First-principles data

Task: estimate the HSE06 hybrid DFT result for LiBC₄N₄ in No. 215.
Answer: average volume per atom 16.6 Å^3/atom

Task: estimate the r2SCAN meta-GGA result for KEuO₂ in No. 166 (remark: the magnetic order is undecided).
Answer: magnetization M 1.50 Bohr magnetons per atom

Task: estimate the r2SCAN+U result for SrMo2O4 in P21/m.
Answer: average volume per atom 14.5 Å^3/atom

Q: What does DFT (PBE) give for Rb2PdI2Br4 in I4/mmm?
A: The magnetization M is 0.00 Bohr magnetons per atom.

Q: What does r2SCAN meta-GGA give for monoclinic LaTaO₄ in No. 14?
A: The formation enthalpy is -3.52 eV atom⁻¹.

Task: estimate the r2SCAN+rVV10 result for LaThPSe₃ in No. 11.
Answer: formation enthalpy -1.89 eV atom⁻¹

Q: What does r2SCAN meta-GGA give for Cu₂TiAl in No. 123 (spin-restricted)?
A: The formation enthalpy is -0.31 eV atom⁻¹.

Q: What does r2SCAN+rVV10 give for CoAsP₂ in No. 71?
A: The formation enthalpy is -0.41 eV atom⁻¹.